DFT results

compound, symmetry, case, method, remark, result, experimental value
monoclinic SnSi₆CGe₆, No. 8, -, DFT (PBEsol), -, atomic volume 20.0 A^3/atom, -
Sr4CuAuBi2, P4/mmm, -, MN15, -, atomic volume 31.7 A^3/atom, -
tetragonal RuFeCoGa, No. 111, -, HSE06 hybrid DFT, doubtful: it includes the strain energy of another functional's geometry, configurational energy (F4̄3m ordering taken as zero) -23.05 meV atom⁻¹, -
tetragonal silver selenogallate, No. 84, -, SevenNet-0 (machine-learned potential), -, Voigt–Reuss–Hill shear modulus 3.17 GPa; aggregate Young's modulus Y (VRH) 8.12 GPa; stiffness matrix element C11 12.83 GPa; stiffness matrix element C12 -0.93 GPa; stiffness matrix element C13 1.79 GPa; stiffness matrix element C33 31.75 GPa, -
Ru3NiCo3, R3m, -, DFT (PBEsol), -, heat of formation 0.18 eV per atom, -
TaAgCu4, F-43m, -, DFT (PBEsol), -, atomic volume 13.0 A^3/atom, -
orthorhombic CdZn₃Se₃Te, No. 46, -, HSE06 hybrid DFT, -, calculated bandgap energy 1.60 eV, -
O3-sodium nickel dioxide, No. 166, -, r2SCAN meta-GGA, -, mass density 4.859 g/cm3; mean NN distance 2.061 angstrom; lattice parameter a 2.945 angstrom; lattice constant c 15.52 angstrom; ⟨d⟩ from the Ni site to its 6 NNs 1.972 angstrom, "a = 2.96, c = 15.77 Å (rhombohedral high-temperature form, CsCl2I type, high-temperature form, stable above about 220 C, X-ray diffraction); NaNiO2 (monoclinic low-temperature form, C2/m): density = 4.72 g/cm³"
trigonal Sn₂As₂Se₅, No. 164, -, rev-vdW-DF2, -, atomic volume 24.8 A^3/atom, -
orthorhombic K₄Li₂AlGaP₄, No. 23, -, r2SCAN meta-GGA, -, atomic volume 23.0 A^3/atom, -
cubic VRhTe, No. 216, -, PBEsol+DMFT, -, calculated bandgap energy 0.00 eV, -
hexagonal titanium disulphide, No. 194, -, DFT-LDA, -, density of states within about 0.2 eV of the Fermi energy 0.434 states/eV per atom, -
Zr2ReTe6, C2/m, -, r2SCAN+rVV10, doubtful, net magnetic moment μ 0.19 μB/atom, -
t-zirconium(IV) oxide, -, shear strain of +2.25% between the [100] and [001] directions, rSCAN, doubtful, hole effective mass (harmonic mean over directions) 1.549 m₀, -
monoclinic CuZnS₂O₈, No. 12, +1.5% isotropic strain within the (001) plane, HSE06 hybrid DFT, -, lattice parameter a 7.978 angstrom; b lattice parameter 5.322 angstrom; lattice constant c 6.566 angstrom; mass density 3.827 g/cm3; mean NN distance 1.550 angstrom; d_min(O–first shell) 1.456 angstrom, -
orthorhombic thiocarbamide, No. 26, at 1 GPa, HSE06+D3, -, calculated lowest direct band-gap energy E_dir 4.485 eV, -